Cs2HfS3 (Cmcm); r2SCAN+rVV10; effective mass of holes in the c direction: 0.27 m₀; effective hole mass parallel to b: 3.0 m₀; effective hole mass parallel to a: 32 m₀
CuV3O8 (P-1); r2SCAN meta-GGA; hole effective mass at 13° from the normal to the ab plane: 1.4 m₀; mh* (13° from a): 5.0 m₀; hole effective mass at 7° from the normal to the ac plane: 12 m₀
RaAc2PdO5 (P4/mbm); r2SCAN meta-GGA; mh* (ab plane): 7.1 m₀; effective mass of holes in the c direction: 1.8 m₀
Rb₄Nb₂Si₈O₂₃ (P-1); r2SCAN meta-GGA; hole mass 5° off [011]: 8.0 m₀; hole mass 23° off [11−1]: 27 m₀
Ca2AgHgF8 (P-1); r2SCAN meta-GGA; hole mass 14° off [10−1]: 12 m₀; hole mass 23° off [101]: 24 m₀
AuCm₃O₆ (P-1); r2SCAN meta-GGA; hole effective mass at 3° from the normal to the ac plane: 2.1 m₀; hole mass 4° off [101]: 6.2 m₀; mh* (21° from a): 36 m₀
TcI₃Br (P2₁/m); r2SCAN+rVV10; effective mass of holes in the c direction: 1.3 m₀; effective mass of holes normal to the (100) plane: 1.9 m₀; effective hole mass parallel to b: 1.9 m₀
Cs₂GdTmS₄ (P-3m1); r2SCAN+rVV10; mh* (ab plane): 0.96 m₀; effective mass of holes in the c direction: 8.7 m₀